crystal  symmetry  case  method  work function Φ [eV]
ZrNi4Ge2  P42/mnm  (211) surface, no spin  DFT (LDA)  4.83
trigonal CsPa3O2N4 (0001)  P-3m1  -  r2SCAN+rVV10  1.70
monoclinic Ni2GeSi (011)  P2_1/m  no spin  DFT-r2SCAN  4.76
monoclinic ScZr3C3Br2 (001)  P2/m  -  DFT-r2SCAN  4.48
orthorhombic ZrVIr (010)  Amm2  -  DFT-r2SCAN  3.98
orthorhombic HfTa3Si2 (131)  Cmmm  -  DFT-r2SCAN  4.32
YHf2Re6  Cmcm  (010) surface  DFT-r2SCAN  3.71
orthorhombic Ir3In6Te (010)  Fmm2  -  DFT-r2SCAN  4.15
Mg17Zn12  I-43m  (310) surface  DFT-r2SCAN  3.82
tetragonal LaRhSi (001)  P4/nmm  -  DFT-r2SCAN  2.38
orthorhombic HfTi2N3 (010)  Cmmm  -  DFT-r2SCAN  2.35
tetragonal Sc5Hf2Ta3Os10 (112)  I4/mmm  -  DFT-PBEsol  3.78
trigonal Sb8Te (01-13)  P-3m1  -  r2SCAN+D4  4.28
orthorhombic PtAlSi (311)  Cmce  -  DFT-r2SCAN  4.50
VW  Imma  (011) surface  DFT-r2SCAN  3.78
YHfB4  P6/mmm  (10-12) surface  DFT-r2SCAN  3.57